First-principles data

crystal, symmetry, system, functional, remark, result
an adlayer of SiF on Ir(111), -, 1.03 nm² cell, rev-vdW-DF2, -, work function (1.0 per nm²) 5.81 eV; mean Bader charge per adsorbate (1.0 per nm²) 1.09 e; work function (3.9 per nm²) 5.80 eV; mean Bader charge per adsorbate (3.9 per nm²) 1.14 e; work function (5.8 per nm²) 5.74 eV; mean Bader charge per adsorbate (5.8 per nm²) 1.15 e
coherently strained Pt on Al(111), -, 2 ML, r²SCAN+rVV10, -, work function 5.98 eV; shortest distance from the first layer to substrate Al 2.51 Å; magnitude of the top layer's Hirshfeld spin moment per atom 0.00 μB; top layer's d-band centre relative to the Fermi level -1.99 eV
"Ni (110) surface, no adsorbates", -, surface area of 0.68 nm² per cell, rev-vdW-DF2//r²SCAN+rVV10, its electronic state is in doubt, work function 4.78 eV
overlayer of CN species on the ZrSi2(021) slab terminated by Si atoms (bulk axes c < a < b), -, in-plane cell area 0.92 nm², rev-vdW-DF2, -, work function (1.1 per nm²) 5.17 eV; mean Bader charge per adsorbate (1.1 per nm²) -1.08 e; work function (3.3 per nm²) 5.40 eV; mean Bader charge per adsorbate (3.3 per nm²) -1.05 e
adlayer of tmeda on Ni/Si-terminated NiSi(010) (axes b < a < c), -, "1.73 nm² cell, tmeda: tetramethylethylenediamine", rev-vdW-DF2, -, work function (0.6 per nm²) 3.48 eV; mean Bader charge per adsorbate (0.6 per nm²) -0.05 e; work function (1.2 per nm²) 2.69 eV; mean Bader charge per adsorbate (1.2 per nm²) -0.08 e; work function (1.7 per nm²) 2.80 eV; mean Bader charge per adsorbate (1.7 per nm²) -0.05 e
cubic Co, Fm-3m, "suspended (111)-oriented film, 1.4 nm in thickness,, 7-layer slab", r²SCAN on rescaled PBEsol geometries, this method missed its lab check on elements' work functions, work function 5.10 eV
an adlayer of SiH3 on Mo(110), -, 1.12 nm² cell, rev-vdW-DF2, at best metastable in rev-vdW-DF2, work function (6.2 per nm²) 4.23 eV; mean Bader charge per adsorbate (6.2 per nm²) -0.40 e; work function (7.1 per nm²) 4.22 eV; mean Bader charge per adsorbate (7.1 per nm²) -0.37 e
"N-adsorbed Ru(0001) (θ = 1.3 N/nm², initially adsorbate-free surface)", -, surface area of 0.76 nm² per cell, RPBE//r²SCAN+rVV10, r2SCAN+rVV10 missed its lab check on level shifts, work function 4.91 eV; change in work function from the unmodified surface 0.11 eV
Al3Ti, I4/mmm, "free-standing 0.69 nm thick (112) film, D022 structure, 3 atomic layers", PBEsol on rescaled r²SCAN geometries, this method missed its lab check on elements' work functions, work function 4.21 eV
Au, Fm-3m, "free-standing 1.32 nm diameter [100] nanowire, 32 atoms per repeat", RPBE on rescaled r²SCAN geometries, this method missed its lab check on elements' work functions, work function 4.84 eV
coherently strained Mg on Zr(0001), -, 3 ML, r²SCAN+rVV10, the slab's magnetism may be an artefact, work function 3.99 eV; shortest distance from the first layer to substrate Zr 3.23 Å; magnitude of the top layer's Hirshfeld spin moment per atom 0.00 μB
"Cl-adsorbed Al(100) (θ = 18.9 Cl/nm², initially adsorbate-free surface)", -, surface area of 1.27 nm² per cell, RPBE//r²SCAN+rVV10, "a rebuilt layer, which a real surface needn't reach; r2SCAN+rVV10 missed its lab check on level shifts", work function 5.31 eV; change in work function from the unmodified surface 1.07 eV
"initially bare NiAl(110), after adsorbing 17.3 N per nm²", -, 0.92 nm² cell, RPBE//r²SCAN+rVV10, "a rebuilt layer, which a real surface needn't reach; r2SCAN+rVV10 missed its lab check on level shifts", work function 4.56 eV; change in work function from the unmodified surface -0.06 eV
"Cl-adsorbed Pt(110) (θ = 18.4 Cl/nm², initially adsorbate-free surface)", -, surface area of 0.87 nm² per cell, r²SCAN+rVV10, "a rebuilt layer, which a real surface needn't reach; its electronic state is in doubt; r2SCAN+rVV10's magnetism here may be an artefact; this method missed its lab check on level shifts", work function 5.19 eV; change in work function from the unmodified surface -0.15 eV
"TiN (100) surface, bare before adsorption, with 11.2 × 10¹⁴ F atoms/cm² adsorbed", -, surface area of 0.71 nm² per cell, r²SCAN+rVV10, the slab may be too thin, work function 7.29 eV; change in work function from the unmodified surface 4.49 eV
tetragonal TaAs, I41md, "suspended (001)-oriented film, 1.76 nm in thickness,, 12 atomic layers thick, inequivalent surfaces, Ta termination on top", r²SCAN, "this method missed its lab check on elements' work functions; magnetic here, unlike the bulk, perhaps spuriously", work function (mean of the top and bottom faces) 4.67 eV
tetragonal WSi2, I4/mmm, "freestanding [001]-oriented nanowire, 0.63 nm in diameter,, W6Si12 per period, 18 atoms in total", r²SCAN, this method missed its lab check on elements' work functions, work function 4.60 eV
overlayer of NH on Si-terminated NiSi2(111), -, in-plane cell area 1.15 nm², rev-vdW-DF2, the surface itself rearranges; at best metastable in rev-vdW-DF2, work function (9.5 per nm²) 3.77 eV; mean Bader charge per adsorbate (9.5 per nm²) -1.41 e; work function (13.0 per nm²) 4.31 eV; mean Bader charge per adsorbate (13.0 per nm²) -1.37 e
CoAl, Pm-3m, "free-standing 1 nm thick (110) film, 5 atomic layers", r²SCAN on rescaled PBEsol geometries, this method missed its lab check on elements' work functions, work function 4.92 eV
epitaxial Re film lattice-matched in plane to the bare ZrN(100) substrate, -, 1 ML thick, r²SCAN+rVV10, -, work function 3.97 eV; shortest distance from the first layer to substrate N 1.98 Å; Bader charge per atom of the first layer -0.25 e; magnitude of the top layer's Hirshfeld spin moment per atom 0.00 μB; top layer's d-band centre relative to the Fermi level -0.33 eV
Mo3Si, Pm-3n, "free-standing 0.48 nm diameter [100] nanowire, 6 atoms per repeat, as Mo4Si2", RPBE on rescaled r²SCAN geometries, this method missed its lab check on elements' work functions; counted from a Fermi level inside its gap, work function 4.24 eV
an adlayer of NH2 on Si-terminated CoSi2(111), -, 1.12 nm² cell, rev-vdW-DF2, the surface itself rearranges, work function (16.1 per nm²) 2.32 eV; mean Bader charge per adsorbate (16.1 per nm²) -0.72 e
Rh, Fm-3m, "free-standing 0.8 nm diameter [111] nanowire, 24 atoms per repeat", RPBE on rescaled r²SCAN geometries, this method missed its lab check on elements' work functions, work function 4.20 eV
coherently strained Ta on Ru(0001), -, 2 ML, r²SCAN+rVV10, -, work function 5.51 eV; shortest distance from the first layer to substrate Ru 2.79 Å; Bader charge per atom of the first layer 0.35 e; magnitude of the top layer's Hirshfeld spin moment per atom 0.00 μB; top layer's d-band centre relative to the Fermi level 1.00 eV
"N-adsorbed Cu(111) (θ = 18.2 N/nm², initially adsorbate-free surface)", -, surface area of 0.66 nm² per cell, r²SCAN+rVV10, "a rebuilt layer, which a real surface needn't reach; this method missed its lab check on level shifts", work function 4.85 eV; change in work function from the unmodified surface -0.10 eV
cubic RuSi, Pm-3m, "suspended (111)-oriented film, 1.77 nm in thickness,, 21-atomic-layer slab with two Si-terminated surfaces", r²SCAN, this method missed its lab check on elements' work functions, work function 5.05 eV
coherent epitaxial Ti layer on a one-monolayer-thick WSe2 sheet, -, 1 ML thick, r²SCAN+rVV10, -, work function 3.63 eV; shortest distance from the first layer to substrate Se 2.50 Å; Bader charge per atom of the first layer 0.75 e; magnitude of the top layer's Hirshfeld spin moment per atom 1.31 μB; top layer's d-band centre relative to the Fermi level 0.71 eV
coherently strained V on Pt(100), -, 3 ML, r²SCAN+rVV10, -, work function 3.63 eV; shortest distance from the first layer to substrate Pt 2.60 Å; Bader charge per atom of the first layer 0.56 e; magnitude of the top layer's Hirshfeld spin moment per atom 1.60 μB; top layer's d-band centre relative to the Fermi level 0.73 eV
SiF adsorbate layer on the mixed Si–Ti termination of C54 TiSi2(131) (axis convention a < b < c), -, in-plane cell area 1.11 nm², rev-vdW-DF2, -, work function (9.0 per nm²) 6.50 eV; mean Bader charge per adsorbate (9.0 per nm²) -0.15 e; work function (10.9 per nm²) 6.62 eV; mean Bader charge per adsorbate (10.9 per nm²) -0.13 e; work function (12.7 per nm²) 6.58 eV; mean Bader charge per adsorbate (12.7 per nm²) -0.11 e
tetragonal TaP, I41md, "suspended (112)-oriented film, 0.65 nm in thickness,, 6 atomic layers thick, inequivalent surfaces, Ta termination on top", PBEsol on rescaled r²SCAN geometries, this method missed its lab check on elements' work functions, work function (mean of the top and bottom faces) 4.33 eV
OH overlayer on tetragonal MoSi2(110) (mixed Mo/Si termination), -, in-plane cell area 1.25 nm², rev-vdW-DF2, -, work function (0.8 per nm²) 4.37 eV; mean Bader charge per adsorbate (0.8 per nm²) -0.79 e; work function (2.4 per nm²) 4.24 eV; mean Bader charge per adsorbate (2.4 per nm²) -0.79 e; work function (5.6 per nm²) 4.62 eV; mean Bader charge per adsorbate (5.6 per nm²) -0.73 e
atomic chlorine on Ni-terminated delta-Ni2Si(100) (axes b < a < c), -, in-plane cell area 1.05 nm², rev-vdW-DF2, -, work function (5.7 per nm²) 5.86 eV; mean Bader charge per adsorbate (5.7 per nm²) -0.49 e; work function (7.6 per nm²) 5.88 eV; mean Bader charge per adsorbate (7.6 per nm²) -0.51 e; work function (8.6 per nm²) 5.82 eV; mean Bader charge per adsorbate (8.6 per nm²) -0.52 e